We ran r2SCAN ΔSCF on r2SCAN+rVV10 geometries on a surface Cu atom (bonded to 9 Cu, and to C and Co of the adsorbate; 0.1 Å above the adsorbate-free surface's top heavy atom; one of 5 alike) beside intact adsorbed dicobalt hexacarbonyl tert-butylacetylene on bare Cu(111) (coverage 0.67 per nm²) (remark: its lab check passed, but had no case like this; partly dissociated, with a bond stretched by over 18%) and found that its Cu 2p3/2 core-level binding energy relative to E<sub>F</sub> (calibrated against one experimental peak) is 932.94 eV, its copper 2p3/2 core-electron binding energy shift (ΔCEBE) from the same level in the substrate is 0.14 eV, its Cu 2p3/2 XPS shift due to initial-state effects, measured from the substrate's own peak is 0.19 eV and its Cu 2p3/2 core-level shift from the substrate line (final-state part only) is -0.05 eV.
When a surface Cu atom (bonded to H and O, and to Si of the adsorbate; 0.6 Å below the adsorbate-free surface's top heavy atom) beside reacted SiH4 (split into SiH3 (on Cu and O) and H (on Cu)) on pristine Cu<sub>2</sub>O(111) (coverage 0.81 per nm²) is calculated with HSE06 ΔSCF on r2SCAN+rVV10 geometries (remark: its lab check passed, but had no case like this; another termination may be more stable; the surface is metastable, as it has a lower form; includes a rearrangement of the slab; its calibration, in a metal, may not carry over; other products may be lower; less sure for a transition metal in a compound), the Cu 2p3/2 BE (vs. E<sub>vac</sub> of the adsorbate-free surface, one-point calibration to experiment) is 938.21 eV.